DFT results

crystal	method	remark	result
Ta(110) on an ilmenite-type CaSnO3(10-14) substrate	r2SCAN+rVV10 with HSE06 band edges	this method failed a lab check: a barrier's change between two metals on one substrate	φBn 0.82 eV; φBp 3.98 eV
Ru(0001)–ilmenite-type ZnTiO3(0001) interface	r2SCAN+rVV10 with HSE06 band edges	-	φBn 1.52 eV
RuAl(110) on an AlInP2(112) [zincblende (110)] substrate	r2SCAN+rVV10 with HSE06 band edges	this method failed a lab check: a barrier's change between two metals on one substrate	φBn 0.94 eV; φBp 1.24 eV
P42/nmc ZrO2(100) on Ia-3 Dy2O3(110)	r2SCAN+rVV10	-	ideal work of separation 3.19 J m-2; smallest cross-interface atomic separation 2.10 Å; dipole-induced potential shift at the interface 0.95 eV
Ag(111) on KTaO3(110) (cubic perovskite structure)	r2SCAN+rVV10	this method failed a lab check: a work of adhesion's change between two substrates	ideal work of separation 0.63 J m-2; adhesion work (no more than twice the surface energy of the metal) 0.63 J m-2; wetting angle θ 120 °
crystalline TaTiC2/amorphous ZrO2 interface, with 7 interfacial O atoms per nm²	r2SCAN with HSE06 band edges	a learned potential made the glass; doubtful	φBp 4.054 eV
fcc Co(111)/SrAgP(0001) junction	r2SCAN+rVV10	this method failed a lab check: work of separation	ideal work of separation 2.28 J m-2
crystalline HfTaC2/amorphous Al2O3 interface, with 4.5 interfacial O atoms per nm²	r2SCAN with HSE06 band edges	a learned potential made the glass; doubtful	φBp 4.377 eV
4H-SiC(000-1) with a PtSi overlayer	r2SCAN with HSE06 band edges	this method failed its lab check	φBn 1.51 eV; φBp 1.62 eV
KTaO3–BiAlO3 heterointerface, strained to Ba0.5Pb0.5GeO3 (001)	a dielectric-dependent hybrid with spin–orbit coupling	-	valence band step from the second layer to the first layer -0.523 eV; calculated band gap Eg of the first layer 3.871 eV; calculated band gap Eg of the second layer 2.863 eV
amorphous Ca2La2O5 on GaN	dielectric-dependent PBE0	a learned potential made the glass	calculated dielectric film band gap (Eg) 5.056 eV
Pt(110) on a La2O2Te(103) substrate	r2SCAN+rVV10 with HSE06 band edges	this method failed a lab check: a barrier's change between two metals on one substrate	φBn 1.82 eV; φBp 0.80 eV